Calculated properties

At the r²SCAN level, a complex of Ga incorporated on the Al sublattice and Zn incorporated on the Al sublattice in wurtzite aluminum nitride (P6_3mc, no. 186) (defect charge of -1) (remark: such values missed their lab check) shows an initial-state N 1s core-level shift ΔEB with respect to the perfect crystal for the atom at 1.2 Å from the defect centre of -0.68 eV, an initial-state N 1s core-level shift ΔEB with respect to the perfect crystal for the atom at 2.1 Å from the defect centre of -0.31 eV, an initial-state N 1s core-level shift (CLS) in binding energy vs. pristine bulk, mean over 2 atoms 2.5 Å from the defect centre of -0.91 eV, an initial-state N 1s core-level shift (CLS) in binding energy vs. pristine bulk, mean over 2 atoms 3.1 Å from the defect centre of -0.28 eV and an initial-state N 1s core-level shift ΔEB with respect to the perfect crystal for the atom at 3.4 Å from the defect centre of -0.83 eV.